According to rev-vdW-DF2, the reaction Al(iPr-amd)(CH3)2* → Al(CH3)2* + iPr-amd* on Al/Cu-terminated η2-CuAl(001) (axes b < c < a) (iPr-amd: N,N'-diisopropylacetamidinate) has an Al-N bond length in the transition state (breaking bond) of 2.48 Å, a TS imaginary mode frequency with a frozen slab (absolute value) of 59 cm-1, a net charge on the adsorbate at the saddle point (Bader partitioning) of -0.50 e and a ΔE$_{ZPE}$‡ for the forward reaction of 0.02 eV.
At the rev-vdW-DF2 level, the reaction Al(N(CH3)2)2I* → Al(N(CH3)2)I* + N(CH3)2* on Al/Cu-terminated θ-CuAl2(101) shows an Al-N bond length in the transition state (breaking bond) of 2.97 Å, a TS imaginary mode frequency with a frozen slab (absolute value) of 77 cm-1, a net charge on the adsorbate at the saddle point (Bader partitioning) of -0.81 e and a ΔE$_{ZPE}$‡ for the forward reaction of -0.06 eV.
At the rev-vdW-DF2 level, Al(iPr-amd)(C$_2$H$_5$)(ads) → Al(C$_2$H$_5$)(ads) + iPr-amd(ads) on NiAl(100) with Al termination (iPr-amd: N,N'-diisopropylacetamidinate) (remark: DFT didn't follow the whole path) shows an Al-N bond length in the transition state (breaking bond) of 3.13 Å, a TS imaginary mode frequency with a frozen slab (absolute value) of 64 cm-1 and a ΔE$_{ZPE}$‡ for the forward reaction of -0.05 eV.
According to rev-vdW-DF2, the reaction AlH2(N(CH3)2)* → AlH2* + N(CH3)2* on Al-terminated D023-ZrAl3(110) has an Al-N bond length in the transition state (breaking bond) of 2.99 Å, a TS imaginary mode frequency with a frozen slab (absolute value) of 152 cm-1, a net charge on the adsorbate at the saddle point (Bader partitioning) of -1.35 e and a ΔE$_{ZPE}$‡ for the forward reaction of -0.04 eV.